First-principles data

ordered Hf0.5Zr0.5O2 (Pc), Ta–Y defect pair (Ta_Hf–Y_Zr), ordered alloy, ground-state structure in each charge state by DD-r²SCAN (remark: not checked against measurements) -> transition level above valence band (0/-1) 5.15 eV, pressure coefficient of the transition level's height above the valence band (0/-1) 15 meV/GPa, pressure coefficient of the transition level's depth below the conduction band (0/-1) -2 meV/GPa
an extra Rh atom in amorphous SiO2 of ordinary density, built by bond switching, mean over cells' lowest sites by r²SCAN (remark: not checked against measurements; the glass is a bond-switching model; inside a band) -> transition level above valence band (+3/+2) -1.58 eV
c-In2O3, substitutional Se impurity at the O site (Se_O), total magnetic moment 1 μB for q = +3 and 0 μB for q = +2, metastable configuration at q = +2 by DD-r²SCAN (remark: it has rearranged away from the named sites; one charge is never the lowest (negative U)) -> transition level above valence band (+3/+2) 1.56 eV, transition level below conduction band (+3/+2) 1.96 eV
baddeleyite-type HfO2, Lu–Y defect pair (Lu_Hf–Y_Hf), lowest-energy configuration for each charge state by r²SCAN (remark: the pair may not be bound; its two charges lie on unlike sites or axes; not checked against measurements) -> transition level above valence band (0/-2) 0.28 eV, pressure coefficient of the transition level's height above the valence band (0/-2) 6 meV/GPa, pressure coefficient of the transition level's depth below the conduction band (0/-2) -1 meV/GPa
tetragonal PbTiO3 (P4mm), substitutional Ir impurity at the Ti site (Ir_Ti) by HSE (remark: spin-orbit coupling matters here, and is left out; less sure for a partly filled d or f shell; the host's gap is unsure) -> transition level above valence band (+2/+1) 0.43 eV, transition level below conduction band (+2/+1) 2.68 eV, transition level above valence band (+1/0) 1.10 eV, transition level below conduction band (+1/0) 2.02 eV, transition level above valence band (0/-1) 1.38 eV, transition level below conduction band (0/-1) 1.74 eV
β-Si3N4 (P6_3/m), P–P defect pair (P_Si–P_Si), total magnetic moment 1 μB for q = +1 and 0 μB for q = 0, metastable configuration at q = 0 by DD-r²SCAN (remark: one charge is never the lowest (negative U)) -> transition level above valence band (+1/0) 3.66 eV, transition level below conduction band (+1/0) 3.30 eV
4H-SiC (P63mc), C on Si's site next to a vacancy of Si, in its lowest form at each charge by r²SCAN (remark: the spin is unsure; not checked against measurements) -> transition level above valence band (-1/-2) 1.94 eV, pressure coefficient of the transition level's height above the valence band (-1/-2) 5 meV/GPa, pressure coefficient of the transition level's depth below the conduction band (-1/-2) -2 meV/GPa
Al7BN8 (Cm), P on N's site, an ordered alloy, on the 2a site with 1 B + 3 Al neighbours at a mean 1.83 Å by DD-RSH-CAM (remark: an unsure finite-size correction) -> transition level above valence band (+6/+4) 1.47 eV, transition level below conduction band (+6/+4) 4.43 eV